Computed values

1. LaPd$_{7}$O$_{12}$ [#204]: r2SCAN ⟨V$_{Bader}$⟩(La) 15.8 Å3, ⟨V$_{Bader}$⟩(Pd) 12.6 Å3, ⟨V$_{Bader}$⟩(O) 10.0 Å3
2. Zr4Ru7As6 [Im-3m]: r2SCAN V$_{zz}$ at the Zr nucleus 17.8 ×10²¹ V/m², zirconium electric field gradient (EFG) asymmetry parameter 0.00, magnitude of e²qQ/h at the Zr site 75.8 MHz, highest pure quadrupole resonance frequency of zirconium 22.7 MHz, V$_{zz}$ at the As nucleus 1.83 ×10²¹ V/m², arsenic electric field gradient (EFG) asymmetry parameter 0.00
3. PrGa [Cmcm]: r2SCAN average interband contribution to Im(ε) in the 800–2500 nm range 24
4. Zr$_{3}$TeBr$_{7}$ [#156]: r2SCAN+rVV10 in-plane (ab) hole effective mass 8.9 m₀, hole effective mass along the c axis 7.6 m₀
5. K$_{3}$NaMn$_{2}$Cl$_{9}$ [#164]: r2SCAN mean Mn spin magnetic moment including the spin polarization it induces 4.49 μ_B
6. C$_{15}$H$_{17}$AuBrN$_{5}$ [#2]: HSE06 calculated bandgap energy 3.87 eV
7. Rb$_{2}$Li$_{2}$BaF$_{7}$ [#139]: r2SCAN volume per atom 14.7 Å³ per atom
8. BaIr$_{3}$Sn$_{2}$ [#191], 193Ir Mössbauer parameters: r2SCAN Ir IS vs. Ir metal -0.91 mm/s
9. U2Co3Si [P63/mmc]: r2SCAN ⟨V$_{Bader}$⟩(U) 17.8 Å3, ⟨V$_{Bader}$⟩(Co) 12.0 Å3, ⟨V$_{Bader}$⟩(Si) 12.7 Å3
10. CoGa$_{2}$TiO$_{6}$ [#146]: r2SCAN+U magnetic moment per atom 0.00 μB per atom
11. Am$_{4}$CmN$_{5}$ [#87]: r2SCAN shortest Am–N distance 2.48 angstrom, d$_{NN}$(Cm–N) 2.50 angstrom
12. C$_{3}$H$_{12}$CuN$_{2}$O$_{9}$S [#2]: r2SCAN+rVV10 magnetic moment per atom 0.04 μB per atom
13. Ti$_{2}$B$_{3}$ [#63]: r2SCAN K$_{0}$ 240 GPa
14. Cs2RhCl2F4 [#139]: r2SCAN calculated minimum vertical gap between the valence and conduction bands 0.49 eV
15. YIr$_{3}$Cu$_{2}$ [#191]: r2SCAN maximum ρλ over the transport axes 19.3 ×10⁻¹⁶ Ω m²
16. LaAg4In2 [I4/mmm]: r2SCAN V$_{zz}$ at the In nucleus 1.34 ×10²¹ V/m², indium electric field gradient (EFG) asymmetry parameter 0.00, magnitude of e²qQ/h at the In site 25.0 MHz, highest pure quadrupole resonance frequency of indium 4.16 MHz
17. Ca$_{2}$MgPt$_{4}$Al$_{3}$ [#115]: r2SCAN shortest Pt–Al distance 2.48 angstrom, shortest Mg–Pt distance 2.60 angstrom, shortest Ca–Pt distance 3.18 angstrom
18. SrCoP [#129]: r2SCAN+rVV10 interband ε$_{2}$ at 3 eV 4.7, interband ε$_{2}$ at 5 eV 5.4
19. C$_{11}$H$_{15}$BO$_{3}$ [#2]: r2SCAN+rVV10 DOS effective mass m$_{d}$* of the conduction band 16 m₀, conduction band effective density of states N$_{c}$ at 300 K 1.6e+21 cm^-3, energy of the next conduction band above the lowest one 0.00 eV, effective mass (holes) 22 m₀, DOS effective mass m*$_{DOS}$ (holes) 16 m₀, N$_{v}$ at 300 K 1.7e+21 cm^-3
20. Hf$_{4}$AgSi$_{4}$ [#12]: r2SCAN ΔE$_{f}$ -0.69 eV per atom
21. Sn(SeO$_{3}$)$_{2}$ [#146]: r2SCAN+rVV10 energy above the convex hull 62 meV per atom, cohesive energy E$_{c}$ 4.01 eV per atom, volumetric mass density 4.76 g/cm³, ΔH$_{f}$ (incl. SOC) -1.118 eV per atom; vs lab value: Sn(SeO3)2 (α, cubic, Pa-3): density = 4.534 g/cm³ (single crystal, calculated from X-ray cell)
22. Sr$_{10}$Fe$_{5}$WMo$_{4}$O$_{30}$ [#2]: HSE06 largest unsigned sphere-projected magnetic moment among iron sites 3.96 μ_B, largest unsigned sphere-projected magnetic moment among molybdenum sites 0.45 μ_B, largest unsigned sphere-projected magnetic moment among oxygen sites 0.13 μ_B
23. Sc$_{6}$IrAg$_{5}$ [#71]: r2SCAN average Sc Bader charge 1.56 e, average Ir Bader charge -2.50 e, average Ag Bader charge -1.37 e
24. Mn$_{2}$AuS$_{4}$ [#227]: r2SCAN sulfur electric field gradient (EFG) asymmetry parameter 0.00, magnitude of e²qQ/h at the S site 5.73 MHz, highest pure quadrupole resonance frequency of sulfur 2.87 MHz